Calculated properties

| Crystal | System | Method | Remark | Result |
|---|---|---|---|---|
| amorphous indium-gallium oxide (1:2 In:Ga) | O atom (bonded to 1 In and 2 Ga; 2.34 Å from the defect) at an O vacancy holding one H (charge -1; as H on metal; the missing O was bonded to 2 In and 1 Ga; nearest metals In at 1.6 Å, Ga at 1.8 Å, In at 2.5 Å, Ga at 3.1 Å and Ga at 3.3 Å) | LAK on r2SCAN geometries | such values missed their lab check; a learned potential made the glass; metals trap two of the electrons, and in HSE06 such forms are almost never as stable as charge +1 | nuclear quadrupole coupling constant C_Q of ¹⁷O 5.64 MHz |
| a Ga vacancy near the interface of SiO2 on the polar faces of GaN | 5.9 Å into the GaN from interface 1, the Ga face, (0001), of GaN against SiO2, at a site bonded to 4 N | HISS | one site in one model; a metastable level in HSE06; the defect moves or rebonds away from this site; not converged with the cell's size; an unsure charge correction; the same calculation in HSE06 missed its lab check | E(+3/0) − E_V, with E_V of GaN 1.06 eV |
| amorphous indium-gallium oxide (2:1 In:Ga) | In atom (bonded to 6 O; 3.91 Å from the defect) at interstitial H (charge +1; as a hydroxyl; nearest metals In at 2.5 Å, In at 2.6 Å, Ga at 2.6 Å, In at 3.0 Å and In at 3.3 Å) | HSE06 on r2SCAN geometries | such values missed their lab check, which had only other elements; a learned potential made the glass | QCC C_Q for In-115 405 MHz |
| amorphous Si₂N₂O surface bearing 1.7 NH₂ groups, 3.4 OH groups and 3.4 NH groups per square nanometer | etch step (*NH)2(*O)Si(OH) + HCl(g) → (*NH)2(*O)SiCl + H2O(g) (HCl replacing OH), site: Si, initial bonds: O 1.62 Å, O 1.66 Å, N 1.70 Å, N 1.73 Å, bond broken: 1.62 Å, cell area: 1.18 nm² | transition-state theory on r2SCAN+rVV10 | this method missed its lab check on barriers; a proton is already shared or passed in the adsorbed state; its edge-sharing tetrahedra may be unusually reactive; one patch of a glass that a learned potential made; one site of one small amorphous model; the surface is metastable, as it has a lower form | log10 of the rate constant in s⁻¹ for passage from the adsorbed state through the TS at 25 °C -16.1; log10 of the rate constant in s⁻¹ for passage from the adsorbed state through the TS at 250 °C -3.6; log10 of the rate constant in s⁻¹ for passage from the adsorbed state through the TS at 600 °C 3.1 |
| intermediate in the gas-phase ligand-exchange reaction MoO₂Br₂ + TiCl₄ → MoO₂BrCl + TiBrCl₃ | singlet, whose only reacting bonds are the old Mo-Br and the new Mo-Cl, off the path | ωB97M-V//ωB97X-D3(BJ) | not checked against measurements | enthalpy minus the summed enthalpies of the isolated reactants, all at 298 K 5.0 kJ/mol |
| zincblende indium monophosphide | phosphorus-site germanium (GeP), charge 0, spin 1/2, about C1 symmetry, nucleus: P with 4 In at 2.55 to 2.57 Å, 4.25 Å from the atom with the most spin | PBEsol on HSE06 geometries | sensitive to the k-mesh | Voronoi atomic spin population ρ 0.038 electrons |
| reaction Si(OH)₃-OAl(OH)₂(H₂O) + HF₂⁻ (aqueous Si–O cleavage, Al silicate cluster model) | 3 additional explicit H₂O, etchant at 1 mol L⁻¹, associative reaction path | LC-ωPBE-D3(BJ)/SMD//B3LYP-D4 | this method missed its lab check; includes the metal's uptake of water; the metal may hold too few waters; forms with a further bridge, which can be much lower, were left out | Gibbs free energy of the reactant complex relative to the separated reactants at 25 °C -22.3 kJ/mol; free energy of the Si–F bond-forming transition state TS1 relative to the isolated reactants at 25 °C 26.0 kJ/mol; ΔG(INT1, adduct) at 25 °C relative to separated reactants 24.1 kJ/mol |
| individual manganese atom adsorbed on the (111) surface of nickel under an equibiaxial compressive strain of 1.5% | - | RPBE | - | adatom–Ni bond length (shortest) at the most stable site 2.41 angstrom; Δz from the clean surface's topmost atom, at the most stable binding site 1.92 angstrom; Bader charge in the ground-state adsorption site 0.54 e; abs(m_s) of the adatom from Hirshfeld partitioning, lowest-energy adsorption site 4.38 μ_B; hcp−fcc hollow-site energy difference -0.018 eV |
| adsorbate-free Al(111) | band of the symmetric Al-Mo stretch of Mo bonded to four Al, two Cl and O (mixed with the motion of the slab's own bonds; Mo-Cl stretch of Cl bonded to Mo; one mode per cell) at the reacting site after the step MoO2Cl2 → MoOCl2* + O*, supercell cross-section 1.1 nm² | rev-vdW-DF2 | the product may have lower forms | mean bond distance of the stretching bonds 2.607 angstrom |
| non-crystalline GeS₂ | reaction Ge-S + NH3 → Ge-NH2 + H-S of one molecule with one Ge-S bond, single 2.14 Å bond picked for low TS energy, attacked Ge 3-fold coordinated by S, leaving S 2-fold coordinated by Ge, bond angle at that S 100° | r2SCAN on r2SCAN+rVV10 geometries | the same calculation in r2SCAN+rVV10 missed its lab check on reaction energies; a learned potential made the glass; the attacked bond doesn't fully break | net reaction energy E_rxn (reference: molecule in vacuum and empty glass matrix, negative values favorable) -0.44 eV |
| alpha-gallium mononitride | calcium-lithium pair (CaGa–LiGa), charge -2, spin 1/2, about Cs symmetry, nucleus: Ga with 4 N at 1.92 to 1.96 Å, 4.65 Å from the atom with the most spin, mean of 2 alike | PBEsol on HSE06 geometries | - | ⁶⁹Ga quadrupole coupling constant 4.78 MHz; Voronoi atomic spin population ρ 0.003 electrons |
| YF₃ surface with (010) orientation | reaction YI2* + F* + SiI4(g) → YI3* + SiFI3(g) at a top Y atom (originally bonded to 8 F), 1.66 nm^2 surface supercell | HSE06-D3(BJ)//r2SCAN+rVV10 | not checked against measurements | energy of reaction for ligand uptake -0.39 eV |